Computed values

Crystal & Space group & Functional & Result \\
\hline
Au2PdTe4 & Imma, No. 74 & r2SCAN+rVV10 & reflectance at a wavelength of 450 nm 46 %; reflectance at a wavelength of 550 nm 51 %; reflectance at a wavelength of 633 nm 54 %; reflectance at a wavelength of 650 nm 55 % \\
AgLaSrTe3 & Cmcm, No. 63 & r2SCAN+rVV10 & hull distance 15 meV/atom; cohesive energy Ec 4.30 eV per atom; ρ_calc 6.08 g cm⁻³; SOC-corrected formation energy -1.479 eV per atom \\